## FeMn (110) surface (Pm3̄m, #221), 5.9 Å film
PBEsol results
net magnetic moment μ: 1.68 μ_B/atom